[r2SCAN+rVV10 with HSE06 band edges] hexagonal C (0001)/orthorhombic RuGa2 (010) (remark: this method failed a lab check: a barrier's change between two metals on one substrate): electron barrier = 0.955 eV, hole barrier = -0.366 eV
[r2SCAN+rVV10 with HSE06 band edges] R3c Ag3AsS3(11-20) on Fd-3m C(111): valence offset (film less substrate) = 1.34 eV, conduction offset (film less substrate) = -2.19 eV